DFT results

| Crystal | Symmetry | Case | Functional | Remark | Result | measured |
|---|---|---|---|---|---|---|
| BaSnP2O8 | #12 | Si_P center, 25% Si doping | r2SCAN | - | total spin magnetic moment of the cell 1 μB; largest single-site spin moment (m_max) 0.543 μB | - |
| PtS | P42/mmc | Fe substituting for Pt, 1 in 16 | r2SCAN | - | total spin magnetic moment of the cell 1.999 μB; largest single-site spin moment (m_max) 2.117 μB | - |
| HfPtS4 | #10 | 2D sheet, 3 layers thick | optB86b-vdW | doubtful: the cells may differ in a second way, such as a distortion that only some of them made, so their differences needn't come from the stated change | calculated E_g 0.84 eV | - |
| GdCoNi4 | #65 | - | PBEsol | - | avg. distance from Ni to its 6 NNs 2.405 Å | - |
| C54 TiSi2 | Fddd | (100) surface, 6.0 Å film | PBEsol | - | vacuum work function 4.02 eV | TiSi2 (Fddd): work function 3.95 eV |
| InTe | Fm-3m | - | MACE-MPA-0 (machine-learned potential) | - | polycrystalline shear modulus in the Voigt-Reuss-Hill approximation 14.99 GPa; Young's modulus (Voigt–Reuss–Hill average) 39.46 GPa; elastic tensor component C11 66.46 GPa; elastic tensor component C12 20.54 GPa; elastic tensor component C44 11.19 GPa; Hill-averaged Poisson ratio 0.317 | - |
| MgSb2O6(100) slab | #136 | 4.7 Å thick film | PET-OMat-S (machine-learned potential) | - | surface formation energy 1.14 J m⁻² | - |
| LiIn(110) slab | #221 | 18.9 Å thick film | PBEsol | - | surface formation energy 0.48 J m⁻² | - |
| alpha-CsCl(110) slab | - | 11.5 Å thick film | PBEsol | - | electron affinity χ 0.96 eV | - |
| TiGeO4 | Cmmm | (010) surface, 12.9 Å film | r2SCAN | - | electron affinity χ 6.31 eV | - |
| SnGe3Si8 | P3m1 | neutral Li interstitial, 36-atom cell | PBEsol | doubtful | total spin magnetic moment of the cell 0.496 μB; largest single-site spin moment (m_max) 0.010 μB | - |
| zinc-blende ZnS(110) slab | - | 5.7 Å thick film | PET-MAD-S 1.6 (machine-learned potential) | - | surface formation energy 0.58 J m⁻² | - |
| GeSi2N4(010) slab | #11 | 4.4 Å thick film | PBE+D3(BJ) | doubtful: it includes the strain energy of another functional's geometry | surface formation energy 2.87 J m⁻² | - |
| TiS | #187 | - | LDA | - | average Fermi velocity 2.287 10⁵ m/s | - |
| RuSeTe | Pmn21 | - | RPBE | - | CBM effective mass 0.75 mₑ | - |
| Heusler VMn2Al | #225 | - | PBEsol | doubtful: the average over energy may be far from the value at the Fermi level itself, and can even change the other way | spin polarisation in the vicinity of the Fermi level -75.82 % | - |